Computed values

## CsK$_2$At$_3$ (space group #164)
r²SCAN results
harmonic mean of the directional hole effective masses: 1.008 m0

## Pb$_7$S$_3$Se$_4$ (space group #12), N on the S site ($\mathrm{N_{S}}$) (site 2 of 2), 1 in 9
r²SCAN results
cell length a: 7.444 Å
cell parameter along the b axis: 4.253 Å
unit-cell edge length c: 24.76 Å
⟨d⟩ from the doped site to its 6 NNs: 2.767 Å
atomic volume change ΔΩ/Ω$_0$: -1.357 %

## RhSn$_4$ (space group #125)
MS0 results
remark: doubtful: it includes the strain energy of another functional's geometry
ΔE$_f$: -0.32 eV per atom

## cubic Fr₂AgInCl₆ (space group Fm3̄m, #225), Br_Cl, 1 in 24
HSE results
energy of substitution: 0.34 eV

## Ta3WTi2C6 (space group P-1), neutral W-on-Ti antisite, 24-atom cell, from the pure elements
HSE results
remark: doubtful: it includes the strain energy of another functional's geometry
ΔE$_f$: 2.55 eV

## CsClF$_2$ (space group #58), (001) surface plane, 9.7 Å film
HSE results
E$_{vac}$ − E$_{VBM}$: 7.55 eV

## Ca$_4$IrCu (space group #15), (001) surface plane, 10.6 Å film
LDA (VWN) results
density of states N(E) averaged over approximately E$_F$ ± 0.2 eV: 0.667 states/eV per atom

## BaAg$_2$GeSeS$_3$ (space group #8)
revTPSS results
remark: doubtful: it includes the strain energy of another functional's geometry
ΔE$_f$: -0.75 eV per atom